First-principles data

We ran r2SCAN on half-Heusler DyAuPb and found that its elastic tensor component C11 is 127 GPa, its elastic tensor component C12 is 59.9 GPa and its elastic tensor component C44 is 44.6 GPa.

We ran r2SCAN on tetragonal Ti2TaAl (P4/mmm) and found that its elastic tensor component C11 is 157 GPa, its elastic tensor component C12 is 119 GPa, its elastic tensor component C13 is 93.4 GPa, its elastic tensor component C33 is 165 GPa, its elastic tensor component C44 is 90.7 GPa and its elastic tensor component C66 is 86.9 GPa.

We ran r2SCAN on RhSi3P2 (P1) and found that its elastic tensor component C44 is 80.0 GPa, its elastic tensor component C55 is 112 GPa, its elastic tensor component C66 is 111 GPa, its elastic tensor component C14 is 5.4 GPa, its elastic tensor component C15 is 5.5 GPa and its elastic tensor component C16 is -20.2 GPa.

We ran r²SCAN+rVV10 on monoclinic Cs4P2Se9 (C2/c) and found that its elastic tensor component C46 is -1.3 GPa.

We ran r2SCAN on orthorhombic MnAl2Ge (Cmcm) and found that its elastic tensor component C44 is 45.3 GPa, its elastic tensor component C55 is 94.5 GPa and its elastic tensor component C66 is 80.4 GPa.

When Ba8IrAu2 (C2/m) is calculated with r2SCAN, the elastic tensor component C44 is 8.6 GPa, the elastic tensor component C55 is 10.2 GPa, the elastic tensor component C66 is 7.4 GPa, the elastic tensor component C15 is 0.8 GPa, the elastic tensor component C25 is 0.4 GPa and the elastic tensor component C35 is 1.7 GPa.

When orthorhombic MnPd7 (Cmmm) is calculated with r2SCAN, the elastic tensor component C44 is 89.1 GPa, the elastic tensor component C55 is 87.1 GPa and the elastic tensor component C66 is 38.6 GPa.

When trigonal RbK2YV2O8 (P-3m1) is calculated with r2SCAN, the elastic tensor component C11 is 117 GPa, the elastic tensor component C12 is 33.3 GPa, the elastic tensor component C13 is 23.2 GPa, the elastic tensor component C33 is 76.9 GPa, the elastic tensor component C44 is 21.6 GPa and the elastic tensor component C14 is -7.2 GPa.

We ran r²SCAN+rVV10 on monoclinic La4BiSb2Se (P2/m) and found that its elastic tensor component C11 is 103 GPa, its elastic tensor component C12 is 31.4 GPa, its elastic tensor component C13 is 45.6 GPa, its elastic tensor component C22 is 103 GPa, its elastic tensor component C23 is 45.6 GPa and its elastic tensor component C33 is 87.7 GPa.

We ran r²SCAN+rVV10 on rhombohedral Cs3MnZr7Cl20 (R-3c) and found that its elastic tensor component C11 is 36.4 GPa, its elastic tensor component C12 is 12.6 GPa, its elastic tensor component C13 is 13.7 GPa, its elastic tensor component C33 is 43.2 GPa, its elastic tensor component C44 is 16.0 GPa and its elastic tensor component C14 is -2.3 GPa.

When orthorhombic Al2O3 (aluminum(III) oxide) (Pna2_1) is calculated with r2SCAN, the elastic tensor component C44 is 113 GPa, the elastic tensor component C55 is 90.4 GPa and the elastic tensor component C66 is 141 GPa.

We ran r2SCAN on Hf2V2C3 (C2/m) and found that its elastic tensor component C46 is -17.8 GPa.

We ran r2SCAN on BaZnInSn2 (I-4m2) and found that its elastic tensor component C11 is 51.9 GPa, its elastic tensor component C12 is 45.9 GPa, its elastic tensor component C13 is 31.3 GPa, its elastic tensor component C33 is 64.7 GPa, its elastic tensor component C44 is 22.8 GPa and its elastic tensor component C66 is 16.0 GPa.

We ran r2SCAN on orthorhombic Au2O3 (gold sesquioxide) (Fdd2) and found that its elastic tensor component C11 is 213 GPa, its elastic tensor component C12 is 79.6 GPa, its elastic tensor component C13 is 87.8 GPa, its elastic tensor component C22 is 237 GPa, its elastic tensor component C23 is 77.1 GPa and its elastic tensor component C33 is 94.8 GPa.

We ran r2SCAN on Tb (P63/mmc) and found that its elastic tensor component C11 is 75.1 GPa, its elastic tensor component C12 is 27.1 GPa, its elastic tensor component C13 is 15.8 GPa, its elastic tensor component C33 is 81.4 GPa and its elastic tensor component C44 is 23.2 GPa.

When hexagonal Ni2ZrSb (P6_3/mmc) is calculated with r2SCAN, the elastic tensor component C11 is 266 GPa, the elastic tensor component C12 is 144 GPa, the elastic tensor component C13 is 105 GPa, the elastic tensor component C33 is 211 GPa and the elastic tensor component C44 is 75.9 GPa.

We ran r²SCAN+rVV10 on triclinic C8H6Br4 (P-1) and found that its elastic tensor component C24 is -0.1 GPa, its elastic tensor component C25 is -0.1 GPa, its elastic tensor component C26 is -2.0 GPa, its elastic tensor component C34 is 0.0 GPa, its elastic tensor component C35 is -4.3 GPa and its elastic tensor component C36 is -3.9 GPa.

When orthorhombic BiZn2IrO8 (Cmmm) is calculated with r2SCAN, the elastic tensor component C11 is 276 GPa, the elastic tensor component C12 is 68.7 GPa, the elastic tensor component C13 is 74.9 GPa, the elastic tensor component C22 is 217 GPa, the elastic tensor component C23 is 144 GPa and the elastic tensor component C33 is 332 GPa.

We ran r2SCAN on monoclinic CaZrSi2O7 (C2) and found that its elastic tensor component C44 is 78.3 GPa, its elastic tensor component C55 is 94.1 GPa, its elastic tensor component C66 is 57.0 GPa, its elastic tensor component C15 is -16.0 GPa, its elastic tensor component C25 is 41.0 GPa and its elastic tensor component C35 is 21.4 GPa.

When Pr2(C2O4)(HPO3)2·4H2O (P-1) is calculated with r2SCAN, the elastic tensor component C45 is -2.4 GPa, the elastic tensor component C46 is 0.8 GPa and the elastic tensor component C56 is 1.5 GPa.

We ran r²SCAN+rVV10 on monoclinic Sr2GaSnAs (P2_1/m) and found that its elastic tensor component C46 is -2.2 GPa.

When LiSmO2 (P21/c) is calculated with r2SCAN, the elastic tensor component C11 is 243 GPa, the elastic tensor component C12 is 90.2 GPa, the elastic tensor component C13 is 53.0 GPa, the elastic tensor component C22 is 284 GPa, the elastic tensor component C23 is 86.5 GPa and the elastic tensor component C33 is 158 GPa.

We ran r2SCAN on rhombohedral CuTaF6 (R-3) and found that its elastic tensor component C15 is -1.5 GPa.

When tetragonal Sr2CuO2(CO3) (I4/m) is calculated with r2SCAN, the elastic tensor component C16 is -0.8 GPa.